Calculated properties

the study of a defect (r2SCAN, against HSE06's band edges, with one trapped carrier's self-interaction removed) run on N4SiSnZn2 [#31], indium replacing tin (In_{Sn}) finished: defect formation energy (DFE) with E_F at the center of the band gap, under defect-favoring growth conditions = 0.75 eV
the study of a defect (r2SCAN, against HSE06's band edges) run on anatase titanium dioxide [#141], oxygen self-interstitial (O_{i}) finished: defect formation energy (DFE) with E_F at the center of the band gap, under defect-favoring growth conditions = 2.52 eV, formation energy of the interstitial with the Fermi level at midgap, referenced to the pure element = 1.42 eV
the study of a defect (r2SCAN, against HSE06's band edges, with one trapped carrier's self-interaction removed) run on aluminum molybdate (Al2Mo3O12) [#60], phosphorus replacing molybdenum (P_{Mo}) finished: defect formation energy (DFE) with E_F at the center of the band gap, under defect-favoring growth conditions = 1.28 eV
the study of a defect (r2SCAN, against HSE06's band edges) run on magnesium heptaboride (MgB7) [#74], interstitial aluminum (Al_{i}) finished: defect formation energy (DFE) with E_F at the center of the band gap, under defect-favoring growth conditions = 2.53 eV, formation energy of the interstitial with the Fermi level at midgap, referenced to the pure element = 2.43 eV
the study of a defect (r2SCAN+rVV10, against HSE06's band edges, with one trapped carrier's self-interaction removed) run on MgZnSe2 [Pmn21], P on Se's site finished: defect formation energy (DFE) with E_F at the center of the band gap, under defect-favoring growth conditions = 0.77 eV, defect formation energy at mid-gap on the lowest-energy site under the most favorable growth conditions = 0.77 eV
the study of a defect (r2SCAN, against HSE06's band edges, with one trapped carrier's self-interaction removed) run on Pb3TiO5 [P21], Tl on Pb's site finished: defect formation energy (DFE) with E_F at the center of the band gap, under defect-favoring growth conditions = -0.01 eV
the study of a defect (r2SCAN, against HSE06's band edges) run on disilicon dinitride oxide (Si2ON2) [#36], interstitial silver (Ag_{i}) finished: defect formation energy (DFE) with E_F at the center of the band gap, under defect-favoring growth conditions = 2.56 eV, Ag_i formation energy (E_F at midgap, elemental Ag reference) = 2.56 eV
the study of a defect (r2SCAN, against HSE06's band edges) run on Ga4O8Si [#12], interstitial lithium (Li_{i}) finished: defect formation energy (DFE) with E_F at the center of the band gap, under defect-favoring growth conditions = -0.23 eV, formation energy of the interstitial with the Fermi level at midgap, referenced to the pure element = -2.57 eV
the study of a defect (r2SCAN+rVV10, against HSE06's band edges, with one trapped carrier's self-interaction removed) run on As4CdIn4S [#160], interstitial nitrogen (N_{i}) finished: defect formation energy (DFE) with E_F at the center of the band gap, under defect-favoring growth conditions = 3.81 eV, formation energy of the interstitial with the Fermi level at midgap, referenced to the pure element = 2.78 eV
the study of a defect (r2SCAN, against HSE06's band edges, with one trapped carrier's self-interaction removed) run on cubic zirconium tungstate [#198], aluminum replacing zirconium (Al_{Zr}) finished: defect formation energy (DFE) with E_F at the center of the band gap, under defect-favoring growth conditions = 0.74 eV
the study of a defect (r2SCAN, against HSE06's band edges) run on orthorhombic zinc tin nitride [#33], germanium replacing nitrogen (Ge_{N}) finished: defect formation energy (DFE) with E_F at the center of the band gap, under defect-favoring growth conditions = 4.05 eV, defect formation energy at mid-gap on the lowest-energy site under the most favorable growth conditions = 4.05 eV
the study of a defect (r2SCAN, against HSE06's band edges) run on beryllium diphosphide (BeP2) [#15], chromium replacing phosphorus (Cr_{P}) finished: defect formation energy (DFE) with E_F at the center of the band gap, under defect-favoring growth conditions = 3.43 eV